Formula  Symmetry  Case  Functional  (111) surface energy γ for the lowest-energy termination at the silicon-rich limit [J m⁻²]  Work function Φ of the lowest-energy (111) surface termination at the Si-rich limit [eV]
cubic TiCo₂Si  Fm-3m, #225  face: (1 1 1), rich: Si  r2SCAN meta-GGA  1.80  4.92